Simulation summary

At the RPBE level, Ru at the Σ5 (210)[001] symmetric tilt grain boundary in bcc W (one solute atom per 0.90 nm²) (remark: the same calculation in r2SCAN missed its lab check) shows a minimum segregation energy over all sites, relative to a substitutional site in bulk W (negative if bound) of -1.38 eV.